DFT results

- Rb₄RuO₄ (C2/m, monoclinic): r²SCAN volume 21 A^3/atom
- BiScIrO6 (P-31c): r²SCAN average spin moment m_s per Ir site including the moments it induces 2.62 Bohr magnetons
- Mn₂N (P4₂/mnm, tetragonal): r²SCAN average interband ε₂ between 800 and 2500 nm 15
- SrMg₄Cu (Pmma, orthorhombic): r²SCAN Sr 4d partial density of states at the Fermi level per eV per Sr atom 0.95, Cu 3d partial density of states at the Fermi level per eV per Cu atom 0.045
- CaInGa (P6₃mc, hexagonal): r²SCAN interband imaginary permittivity ε″ at 0.5 eV 6.0, interband imaginary permittivity ε″ at 0.75 eV 5.5, interband imaginary permittivity ε″ at 1 eV 5.8, interband imaginary permittivity ε″ at 1.25 eV 19, interband imaginary permittivity ε″ at 1.5 eV 25, interband imaginary permittivity ε″ at 2 eV 63
- MgNi₃C (Pm3̄m, cubic): r²SCAN crystal density 6.51 g/cm3
- LiAgBr₂ (P3m1, trigonal): r2SCAN+rVV10 formation energy -1.0 eV/atom
- ZrPt₂ (Pnma, orthorhombic): r²SCAN interband imaginary permittivity ε″ at 0.5 eV 43, interband imaginary permittivity ε″ at 0.75 eV 33, interband imaginary permittivity ε″ at 1 eV 38, interband imaginary permittivity ε″ at 1.25 eV 37, interband imaginary permittivity ε″ at 1.5 eV 32, interband imaginary permittivity ε″ at 2 eV 24
- In₂S₃ (Cmc2₁, orthorhombic): r2SCAN+rVV10 elastic constant C44 3.3 GPa, elastic constant C55 25.4 GPa, elastic constant C66 16.4 GPa
- V₃Fe (Pm3̄n, cubic): r²SCAN logarithmic volume derivative of the magnetic moment 5.67, B 182 GPa
- HfTi₄Bi₄ (I4/m, tetragonal): r²SCAN saturation magnetization 0.24 T, degree of spin polarisation at the Fermi energy 38 %
- Ag2CuAl (P4mm): r²SCAN DOS at the Fermi level 0.24 per eV per atom
- Sc₂Al₃ (Fdd2, orthorhombic): r²SCAN formation energy -0.5 eV/atom
- Cs₂RbOF (Cmcm, orthorhombic): r2SCAN+rVV10 shifted to the HSE06 gap lowest photon energy with direct absorption coefficient α_dir ≥ 1 μm⁻¹ 3.25 eV, calculated excess of the optical onset over the energy gap 0.35 eV, lowest photon energy with direct absorption coefficient α_dir ≥ 10 μm⁻¹ 4.22 eV, absorption coefficient at 589 nm from direct transitions 0.00 per μm, η_max of an ideal 0.5 μm thick solar cell (direct transitions only) 2.3 %
- La2Pd6Sb3 (P-62m): r²SCAN absolute value of eQV_zz/h at the antimony nucleus 39.2 MHz, frequency of the uppermost Sb NQR line 10.5 MHz
- gamma-Ca₂SiO₄: GW (G0W0@r2SCAN) calculated E_gap 7.2 eV